Computed values

r2SCAN run on orthorhombic Ni3Si7Sr3 [Amm2] finished: shear modulus G = 59.4 GPa, Young's modulus of elasticity = 147 GPa, transverse contraction ratio = 0.24, crystal density = 4.57 g/cm^3, bulk modulus of elasticity = 91.9 GPa, elastic anisotropy index Aᵁ = 0.15
r2SCAN+rVV10 run on orthorhombic As2La4STe [Imma] finished: intensity reflection coefficient at 450 nm = 27 %, intensity reflection coefficient at 550 nm = 27 %, intensity reflection coefficient at 633 nm = 19 %, intensity reflection coefficient at 650 nm = 18 %
r2SCAN+rVV10 run on BaAg2AuBr8 [P-1] finished: distance between the nearest gold and bromine atoms = 2.44 angstrom, distance between the nearest silver and bromine atoms = 2.60 angstrom, distance between the nearest barium and bromine atoms = 3.35 angstrom
r2SCAN run on orthorhombic PdPt3V12 [Pmmm] finished: average QTAIM charge of V = 0.73 e, average QTAIM charge of Pd = -1.84 e, average QTAIM charge of Pt = -2.31 e